First-principles data

Zn2TeS (I-42d) by HSE06 → calculated min. direct gap 2.51 eV